Simulation summary

Crystal & Symmetry & System & Theory & Result & experimental value \\
\hline
CaCs$_2$I$_3$Cl & Immm, no. 71 & - & PBEsol & lowest optical phonon at the zone centre (negative if imaginary) 12.74 cm⁻¹; mean electronic relative permittivity 3.170; long-wavelength refractive index (mean over directions) 1.780 & - \\
Mg$_2$SeTe & I$\bar{4}$2d, no. 122 & - & r2SCAN & lowest optical phonon at the zone centre (negative if imaginary) 67.71 cm⁻¹; mean lattice thermal conductivity at 300 K 11.05 W/(m K); lattice thermal conductivity across the c axis at 300 K 11.23 W/(m K); lattice thermal conductivity along the c axis at 300 K 10.67 W/(m K); mean lattice thermal conductivity at 300 K with a single isotope of each element 11.62 W/(m K) & - \\
Sn$_2$PbZnP$_3$Sb & P1, no. 1 & (100) biaxial strain, ε = -1% & PBEsol & lowest optical phonon at the zone centre (negative if imaginary) 49.24 cm⁻¹ & - \\
Li$_2$HfI$_6$ (lithium hafnium iodide) & P$\bar{3}$1m, no. 162 & - & r2SCAN+D3(BJ) & lowest optical phonon at the zone centre (negative if imaginary) 48.98 cm⁻¹ & - \\
SrPtGe$_3$ (strontium platinum germanide) & I4mm, no. 107 & under uniaxial strain of +3.6% in the [001] direction, other dimensions fixed & PET-MAD-S 1.6 (machine-learned potential) & lowest optical phonon at the zone centre (negative if imaginary) 81.37 cm⁻¹ & - \\
Pt-Ni-Al compound PtNi$_2$Al & I$\bar{4}$m2, no. 119 & - & PBEsol & lowest optical phonon at the zone centre (negative if imaginary) 139.6 cm⁻¹ & - \\
MoTaSe$_4$ (molybdenum tantalum selenide) & P$\bar{6}$m2, no. 187 & in the unit cell of MoVSe$_4$ & r2SCAN+D3(BJ) & lowest optical phonon at the zone centre (negative if imaginary) 24.41 cm⁻¹ & - \\
SnSi$_3$Ge$_4$ & P3m1, no. 156 & - & LDA & lowest optical phonon at the zone centre (negative if imaginary) 48.88 cm⁻¹ & - \\
Mg-Ir-Au compound Mg$_3$IrAu$_2$ & P4/mmm, no. 123 & - & MACE-MPA-0 (machine-learned potential) & lowest optical phonon at the zone centre (negative if imaginary) 56.25 cm⁻¹ & - \\
TaNi2Ga & Fm-3m & - & PET-OMat-S (machine-learned potential) & lowest optical phonon at the zone centre (negative if imaginary) 134.2 cm⁻¹ & - \\
Mo$_3$TiSe$_2$Te$_6$ & P3m1, no. 156 & under uniaxial strain of +2% in the [1$\bar{1}$00] direction, other dimensions fixed & rVV10 & lowest optical phonon at the zone centre (negative if imaginary) 12.40 cm⁻¹ & - \\
BiS2 & C2/c & - & r2SCAN & lowest optical phonon at the zone centre (negative if imaginary) -74.18 cm⁻¹ & - \\
NiSe$_2$ (nickel selenide) & P$\bar{3}$m1, no. 164 & (0001) biaxial strain, ε = +2.4% & r2SCAN+D3(BJ) & lowest optical phonon at the zone centre (negative if imaginary) 123.5 cm⁻¹ & - \\
Mn-Os-Al compound MnOsAl & P4/nmm, no. 129 & uniaxially strained by -2% along [100] & PET-OMat-S (machine-learned potential) & lowest optical phonon at the zone centre (negative if imaginary) 106.8 cm⁻¹ & - \\
In4AsBi3 & P-43m & - & HSE06 & lowest optical phonon at the zone centre (negative if imaginary) 29.95 cm⁻¹ & - \\
Ca-Zr-Bi compound CaZrBi$_2$ & R$\bar{3}$m, no. 166 & - & PET-OMat-S (machine-learned potential) & lowest optical phonon at the zone centre (negative if imaginary) 83.73 cm⁻¹ & - \\
spinel Al$_2$MgSe$_4$ & - & - & MACE-MPA-0 (machine-learned potential) & lowest optical phonon at the zone centre (negative if imaginary) 80.50 cm⁻¹ & - \\
calcite (CaCO$_3$) & - & - & r2SCAN & lowest optical phonon at the zone centre (negative if imaginary) 96.52 cm⁻¹; mean lattice thermal conductivity at 300 K 3.034 W/(m K); lattice thermal conductivity across the c axis at 300 K 2.952 W/(m K); lattice thermal conductivity along the c axis at 300 K 3.198 W/(m K); mean lattice thermal conductivity at 300 K with a single isotope of each element 3.043 W/(m K) & thermal conductivity = 3.6 W/(m K) (calcite, 298 K, average of literature measurements, mostly 20-35 C), thermal conductivity = 4.646 W/(m K) (calcite, in the basal plane, 298 K), thermal conductivity = 0.055 W/(cm K), or 5.5 W/(m K) (single crystal, along c, at 273 or 293 K) \\
MoTiGe$_2$Si$_2$ & Amm2, no. 38 & uniaxially strained by -2% along [001] & PBEsol & lowest optical phonon at the zone centre (negative if imaginary) 134.8 cm⁻¹ & - \\
Nb-V compound NbV$_2$ & Fd$\bar{3}$m, no. 227 & - & LDA & lowest optical phonon at the zone centre (negative if imaginary) 183.6 cm⁻¹ & - \\
BaZrS$_3$ (barium zirconium sulfide) & R$\bar{3}$c, no. 167 & - & PBEsol & lowest optical phonon at the zone centre (negative if imaginary) -33.51 cm⁻¹ & - \\
AuInS$_4$ (gold indium sulfide) & C2/m, no. 12 & - & r2SCAN & lowest optical phonon at the zone centre (negative if imaginary) -320.0 cm⁻¹ & - \\
Cd$_3$Mg$_2$S$_3$Se$_2$ & R3m, no. 160 & - & r2SCAN & lowest optical phonon at the zone centre (negative if imaginary) 26.94 cm⁻¹; mean electronic relative permittivity 5.080; long-wavelength refractive index (mean over directions) 2.254 & - \\
CrVMoNbC$_2$ & P4mm, no. 99 & - & PBEsol & lowest optical phonon at the zone centre (negative if imaginary) 164.5 cm⁻¹ & - \\